Simulation summary

compound; case; theory; remark; bond length O-H [Å]; bond length O-Zr [Å]; bond length O-Cl (to the adsorbate) [Å]
hydroxylated (-111) face of monoclinic-phase ZrO2 bearing 4.5 bridging OH groups per square nanometer; "surface O atom (bonded to H and Zr, and to Cl of the adsorbate; 0.9 Å above the adsorbate-free surface's top heavy atom) beside intact adsorbed Cl2, coverage 0.75 × 10¹⁴ cm⁻²"; r2SCAN+rVV10; "at best metastable, as a reacted form is lower; a bond of the surface opens"; 0.97; 2.28; 1.97